DFT results

Within r2SCAN molecular dynamics, one impact of a neutral 5 eV H atom on TiN(100) surface without adsorbates (along the surface normal, targeted 0.1 Å off the highest Ti atom, path 0.10 Å from Ti (0.2 Å deep) and 0.10 Å from N (2.2 Å deep), 0 K slab, depth zero at the host's highest atom, positive downward) (remark: one trajectory, not a mean; leaves out the loss to the electrons, which may be larger) is found to have a distance from the projectile to its nearest atom (at 0.3 fs) of 2.84 Å, a distance from the projectile to its nearest atom (at 2.1 fs) of 2.20 Å, a distance from the projectile to its nearest atom (at 3.9 fs) of 1.57 Å, a distance from the projectile to its nearest atom (at 6.1 fs) of 1.03 Å, a distance from the projectile to its nearest atom (at 7.1 fs) of 1.14 Å and a distance from the projectile to its nearest atom (at 9.2 fs) of 1.81 Å.